At the DFT (PBEsol) level, trigonal ordered Ga0.5Al0.5N in P3m1 shows a V/N of 10.9 A^3/atom.

At the DFT (PBE) level, the (11-20) rhombohedral ordered PbS0.75Se0.25 surface in R-3m (6.4 Å thick layer) shows an EA of 4.24 eV.